Simulation summary

According to DFT-HSE06, HfZrO (space group Cmmm) has a D(E) averaged from about 0.4 eV below to about 0.4 eV above E<sub>F</sub> of 0.363 states/eV per atom and a formation energy referenced to the P42/mnm phases of Zr<sub>2</sub>O and Hf<sub>2</sub>O of -0.415 meV/atom. At the DFT-PBEsol level, AlGa<sub>5</sub>P<sub>4</sub>As<sub>2</sub> (space group #8) shows a K<sub>0</sub> of 80 GPa. According to DFT-HSE06, K<sub>3</sub>BAs<sub>2</sub> (space group #15) has an average volume per atom of 31.6 Å^3/atom. According to DFT-r2SCAN, the (100) surface of AgCuSb (space group I4/mmm) (6.3 Å film) has a workfunction of 4.35 eV. At the DFT-r2SCAN level, an In<sub>V</sub> center in VRb<sub>2</sub>Cl<sub>5</sub>Br (space group #107) (substituted fraction x = 1/4) (remark: doubtful: the run may have ended in a false, metastable or unconverged electronic or spin state) shows a substitution energy of 1.23 eV. According to DFT-HSE06, an Au<sub>Pd</sub> center (site 3 of 3) in GaPd<sub>4</sub>La<sub>2</sub>As<sub>3</sub> (space group #21) (substituted fraction x = 1/12) has a D(E) averaged from about 0.4 eV below to about 0.4 eV above E<sub>F</sub> of 0.344 states/eV per atom. At the DFT-r2SCAN level, Zn<sub>2</sub>AgPt<sub>2</sub>(1 0 0) surface (space group #127) (film thickness 3.7 Å) shows a workfunction of 4.84 eV. According to DFT-r2SCAN, a Zn<sub>Ga</sub> center in GaIr<sub>3</sub>Y<sub>2</sub> (space group #166) (substituted fraction x = 1/4) has a substitution energy of 0.67 eV. At the HSE03 level, YSrSe<sub>2</sub>F (space group #129) shows a calculated VBM–CBM gap of 0.60 eV. According to PBEsol+DMFT, Mn<sub>3</sub>Ta (space group #156) (remark: not the ground state) has a maximum PM-phase persistent d-shell moment of 3.330 Bohr magnetons and a largest equal-time local magnetic moment of any d shell of 3.554 Bohr magnetons. According to sX-LDA, AuFrSe(1 0 0) surface (space group #63) (film thickness 14.6 Å) has a calculated smallest direct gap of 1.919 eV. At the DFT-r2SCAN level, a neutral In-on-Sb antisite (next to 1 Al and 3 In) in In3Al3P4Sb2 (space group P1) (24-atom cell) shows an average outward breathing displacement of the defect's nearest neighbours of -0.006 Å and a largest displacement of a host atom of 0.132 Å. At the SevenNet-l3i5 (machine-learned potential) level, NaLiTeF6 (space group P312) shows an average volume per atom of 14.1 Å^3/atom. According to DFT-HSE06, Cu<sub>2</sub>AgCo (space group #160) has a magnetic moment per atom of 0.49 Bohr magnetons per atom. At the DFT-r2SCAN level, ordered SnS<sub>0.5</sub>Te<sub>0.5</sub> (space group #26) shows an average volume per atom of 30.2 Å^3/atom. At the DFT-r2SCAN level, a V<sub>Se</sub><sup>0</sup> center (site 1 of 4) in ordered Cd<sub>0.75</sub>Hg<sub>0.25</sub>Se (space group #6) (32-atom supercell) shows an average outward breathing displacement of the defect's nearest neighbours of -0.176 Å and a largest displacement of a host atom of 1.673 Å. At the DFT-r2SCAN level, Nb3CoRu2Si3 (space group Amm2) shows a D(E) averaged from about 0.4 eV below to about 0.4 eV above E<sub>F</sub> of 0.689 states/eV per atom. According to DFT (LDA), the (110) surface of Pt3Ni2Au (space group P4/mmm) (5.8 Å film) has a D(E) averaged from about 0.2 eV below to about 0.2 eV above E<sub>F</sub> of 1.726 states/eV per atom, a spin polarization around the Fermi energy of -38.57 % and a largest local spin magnetic moment μ<sub>spin</sub> of 0.793 Bohr magnetons. According to DFT-HSE06, an As<sub>Te</sub> center (site 3 of 4) in Cd<sub>5</sub>MgSe<sub>2</sub>Te<sub>4</sub> (space group #156) (substituted fraction x = 1/12) has a substitution energy of 2.17 eV. According to BEEF-vdW, TiRh3 (space group Pm-3m) has a D(E) averaged from about 0.4 eV below to about 0.4 eV above E<sub>F</sub> of 0.942 states/eV per atom. According to DFT-PBEsol, HfTi<sub>2</sub>Ag<sub>2</sub>S<sub>6</sub> (space group #162) has a D(E) averaged from about 0.4 eV below to about 0.4 eV above E<sub>F</sub> of 0.534 states/eV per atom. According to DFT-r2SCAN, Bi<sub>3</sub>Ac<sub>2</sub>Li<sub>4</sub>Rb<sub>2</sub>Sb (space group #8) has an orientationally averaged effective hole mass (harmonic average) of 0.255 m0, a Hill shear modulus of 19.04 GPa, an E<sub>Hill</sub> of 45.02 GPa, a formation energy referenced to the P-3m1 phases of RbLi<sub>2</sub>AcBi<sub>2</sub> and RbLi<sub>2</sub>AcSb<sub>2</sub> of 0.659 meV/atom, a Hill-averaged Poisson ratio of 0.182 and a longitudinal sound velocity v<sub>l</sub> (polycrystalline) of 2.906 km/s. According to HLE17, AlN(1 1 0) surface (space group #136) (film thickness 9.4 Å) has a conduction band minimum below the vacuum level of 3.73 eV. As measured, AlN (phase not stated) has an electron affinity of 1.9 eV (clean surface, approximate). At the DFT-r2SCAN level, Pt(1 1 0) surface (space group #139) (film thickness 7.1 Å) shows a mean NN distance of 2.714 Å, a film thickness t from the outermost nuclear positions of 4.805 Å and a minimum nearest-neighbour distance of 2.714 Å.